Within GGA-PBEsol, ThFeC (space group P42/mmc) is found to have a magnetic moment per atom of 0.00 μ_B/atom. Within r²SCAN, CaCuSnS2 (space group P21/m) is found to have a theoretical density of 4.41 g cm⁻³, an energy relative to competing phases of 52 meV/atom, a cohesive energy Ec of 4.16 eV per atom and an electronic density of states at the Fermi level N(EF) of 0.09 per eV per atom. NaMg2Cr2F14 (space group C2/m) was studied in r2SCAN+U, where its first-stage gravimetric F2 release capacity equals 4.3 %. MnRu2Se5 (space group P21) was studied in r2SCAN+rVV10, where its magnetic moment per atom equals 0.00 μ_B/atom. Within r2SCAN+U+rVV10, FeTaO4 (space group P-1) is found to have a theoretical density of 7.96 g cm⁻³. Within r2SCAN+rVV10, Mg2(CH2O2N)(BO3) (space group Ama2) is found to have a cell volume per atom of 13.1 Å^3/atom. W3SiN6 (space group P-31m) was studied in r²SCAN, where its theoretical density equals 10.03 g cm⁻³, its energy relative to competing phases equals 50 meV/atom, its cohesive energy Ec equals 6.42 eV per atom and its electronic density of states at the Fermi level N(EF) equals 0.08 per eV per atom. Within r²SCAN, TaBeB (space group P-62m) is found to have a bulk modulus B0 of 236 GPa.